Calculated properties

Task: estimate the MACE-MPA-0 (machine-learned potential) result for CuUKTe3 (Cmcm).
Answer: heat of formation -0.7 eV/atom

Task: estimate the HSE06 result for PbCu2O3 (Pmmn) (remark: doubtful: it includes the strain energy of another functional's geometry).
Answer: heat of formation -0.6 eV/atom

Q: What does HSE06 give for Ga2IrBa (Cmcm) (remark: doubtful: it includes the strain energy of another functional's geometry)?
A: The heat of formation is -0.6 eV/atom.

Task: estimate the PBEsol result for SnCdPb2Te4 (Cccm) (remark: doubtful: it relaxed to a cell whose proportions differ from the given one's by over 8%).
Answer: heat of formation -0.3 eV/atom

Task: estimate the r2SCAN result for CsRbK2Ca4Sb4 (I4mm).
Answer: heat of formation -1.0 eV/atom

Task: estimate the r2SCAN result for Sc4SbTe4 (I4/m).
Answer: heat of formation -1.3 eV/atom

Task: estimate the PBEsol result for Ag5SbO4Te (P4/nmm) (remark: doubtful: two programs disagree under PBEsol).
Answer: heat of formation -0.5 eV/atom

Task: estimate the PBEsol result for HgIrBa2N (P4/mmm).
Answer: heat of formation -0.6 eV/atom

Q: What does PBEsol give for In2Tl2Al3Bi7 (R3m)?
A: The heat of formation is 0.1 eV/atom.

Q: What does PBEsol give for In4NPBi2 (P3m1)?
A: The heat of formation is 0.2 eV/atom.

Task: estimate the PBEsol result for In5AgCu3 (I-4m2).
Answer: heat of formation 0.0 eV/atom

Task: estimate the MS-PBEl result for AlPt2Ca (P4/mmm).
Answer: heat of formation -0.9 eV/atom

Task: estimate the r2SCAN result for Au2GaSb2 (Cmc21).
Answer: heat of formation 0.0 eV/atom

In the lab, SnBr2 (Pnma) shows a formation enthalpy of -63.6 kcal/mol, or -0.919 eV/atom (single crystal, 298 K).
Task: estimate the LDA result for tin(II) bromide (Pnma) (remark: doubtful: it includes the strain energy of another functional's geometry).
Answer: heat of formation -1.0 eV/atom

Task: estimate the rVV10 result for C10H8I2N2Ni (C2/c).
Answer: heat of formation -0.1 eV/atom

Task: estimate the r²SCAN+D3(BJ) result for dicalcium nitride (R-3m).
Answer: heat of formation -0.9 eV/atom

Q: What does r2SCAN give for In2Au4Sr (I4/mmm)?
A: The heat of formation is -0.5 eV/atom.

Q: What does PBEsol give for Zr4As3O (Cmmm)?
A: The heat of formation is -1.3 eV/atom.

Task: estimate the LDA result for GaIn5P3Sb3 (P3m1) (remark: doubtful: it includes the strain energy of another functional's geometry).
Answer: heat of formation -0.1 eV/atom

Task: estimate the r2SCAN result for AgIn8Bi2 (C2/m) (remark: doubtful: it includes the strain energy of another functional's geometry).
Answer: heat of formation 0.1 eV/atom

Task: estimate the PBEsol result for LaY4Sb5 (I4/m).
Answer: heat of formation -1.2 eV/atom

Q: What does r²SCAN-L give for Al2CaAs2 (R-3m)?
A: The heat of formation is -0.8 eV/atom.

Task: estimate the SCAN+rVV10 result for IrHfLiSi (F-43m).
Answer: heat of formation -1.0 eV/atom

Q: What does PET-OMAD-S (machine-learned potential) give for Hg5SSeTe3 (R3m)?
A: The heat of formation is -0.1 eV/atom.

Task: estimate the r²SCAN-L result for Ag8Ti (I4/mmm).
Answer: heat of formation 0.1 eV/atom

Q: What does r2SCAN give for CrAgCuO4 (I-4)?
A: The heat of formation is -1.2 eV/atom.

Task: estimate the r2SCAN result for potassium bicarbonate (P-1).
Answer: heat of formation -1.7 eV/atom

Q: What does LDA give for NbTaS5 (P4/nmm) (remark: doubtful: it includes the strain energy of another functional's geometry)?
A: The heat of formation is -0.7 eV/atom.

Q: What does HSE06 give for ordered Cd2SnSe0.5Te2.5 (P3m1) (remark: doubtful: it includes the strain energy of another functional's geometry)?
A: The heat of formation is -0.4 eV/atom.

Task: estimate the SCAN result for NiGe2P3 (Cm).
Answer: heat of formation -0.1 eV/atom

Q: What does LDA give for RuZr4 (R-3m) (remark: doubtful: it includes the strain energy of another functional's geometry)?
A: The heat of formation is -0.2 eV/atom.

Q: What does r2SCAN give for ordered NbW0.5Mo0.5Co4 (P3m1) (remark: doubtful: a missing or small moment may come from starting with too little spin, or none)?
A: The heat of formation is 0.1 eV/atom.